crystal, symmetry, system, functional, remark, result
Nb₃S₄, P6₃/m, "Br_S center (6-fold site), substitution level 1/16", rSCAN, doubtful: it includes the strain energy of another functional's geometry, substitution energy 1.78 eV
RhNiCuZn, F-43m, "(110) surface, 4.1 Å film", vdW-DF-cx, doubtful: the smearing may have much effect on the result, total magnetic moment per atom 0.16 μB per atom
Fe₅PtPd₃Ni, P4mm, -, r²SCAN, -, total magnetic moment per atom 1.77 μB per atom
In₅AlAs₃Sb₃, Pm, -, r²SCAN, -, unit cell dimension a 7.682 Å; cell length b 4.421 Å; unit-cell parameter c 10.85 Å
(11-20)-oriented CoNi₂Zn surface, R-3m, d_slab = 6.3 Å, HSE06, "doubtful: the run may have ended in a false, metastable or unconverged electronic or spin state", WF 4.04 eV
HfTiAl2, P4/mmm, -, r²SCAN, -, unit cell dimension a 4.094 Å; unit-cell parameter c 4.143 Å
Rh₁₂Ti₃Al, Fmm2, -, PET-MAD-S 1.6 (machine-learned potential), -, bulk elastic modulus 218 GPa
LuAP (LuAlO₃), Imma, "V_O× center (3-fold site), supercell size: 40 atoms, reference: pure elements", PBEsol, -, E_f 6.63 eV
tantalum diarsenide (TaAs₂), C2/m, "(010) surface, d_slab = 10.1 Å", MS0, -, calculated VBM–CBM gap 0.00 eV
MgLa₂VO₆, R-3, -, HSE06, doubtful, calculated largest energy gap near the Fermi level 2.795 eV
CdHgSSe, Cm, "neutral Se vacancy (next to 1 Cd and 3 Hg), 32-atom cell", HSE06, -, calculated largest energy gap near the Fermi level 1.500 eV; calculated highest occupied to lowest unoccupied eigenvalue gap 1.500 eV
(110)-oriented Mg₃Zn₂In surface, P4/mmm, d_slab = 9.2 Å, HISS, doubtful, electronic density of states near the Fermi level (within about 0.2 eV) 0.403 states/eV per atom
NiPt₃Pd₈Tl₄, I4/mmm, -, PBEsol+DMFT, -, calculated VBM–CBM gap 0.00 eV
(11-20)-oriented YCuSe₂ surface, P3m1, d_slab = 4.0 Å, HSE06, -, ionization energy 5.78 eV
(010)-oriented BaCaO₂ surface, Pnma, d_slab = 5.5 Å, r²SCAN, -, electron affinity 0.84 eV
La2LuScO6, P3m1, "(11-20) surface, 5.6 Å film", r²SCAN+rVV10, -, surface energy per unit area 1.36 J m-2
SnCo₃Ge₂, P6/mmm, "Zn_Sn center, substitution level 1/6", HSE06, -, electronic density of states near the Fermi level (within about 0.4 eV) 0.242 states/eV per atom
Ti2RuNi2Al5, P4/mmm, "(110) surface, 8.2 Å film", PBEsol, -, surface energy per unit area 1.93 J m-2
YGaCu₂O₄, Imm2, -, SevenNet-l3i5 (machine-learned potential), -, shear modulus (VRH average) 41.05 GPa; modulus of elasticity (Hill average) 111.2 GPa; maximum phonon frequency at Γ (simulation cell) 707.5 cm^-1; enthalpy of mixing ΔH_mix from the P63/mmc end members YCuO₂ and GaCuO₂ 68.43 meV atom⁻¹; polycrystalline Poisson's ratio ν (Hill average) 0.354; aggregate compressional wave velocity VP 5.809 km s⁻¹
(10-10)-oriented ZrPdSi surface, P-62m, d_slab = 11.4 Å, r²SCAN+SOC, -, WF 3.19 eV
zirconium germanate (ZrGeO₄), I4₁/a, "Li_Zr center, substitution level 1/8", PBEsol, -, net spin magnetic moment per cell 3 Bohr magnetons; maximum local spin moment 0.252 Bohr magnetons
MgPt8, I4/mmm, "(110) surface, 11.7 Å film", HSE06, -, WF 5.55 eV
Ba2SeTe, R-3m, -, SevenNet-l3i5 (machine-learned potential), -, average volume per atom 40.4 Å³ per atom
CaAg₂In, -, "(10-10) surface slab, film thickness ~8 Å, plane indexed on the ordered lattice, Zn replacing the outermost Ag atoms", HSE06, -, calculated VBM–CBM gap 0.00 eV